Calculated properties

compound  symmetry  case  method  remark  Marcus capture barrier (electron capture at charge +5) [eV]
monoclinic HfO₂  P2₁/c  O-site Br, on the O site with 3 Hf neighbours at a mean 2.08 Å, net spin 0 μB at charge +5 and 1 μB at charge +4  HISS  it has rearranged away from the named sites; a lower electronic state was found; one charge is never the lowest (negative U); an unsure charge correction; such barriers missed their lab check, and real ones can be far lower  1.22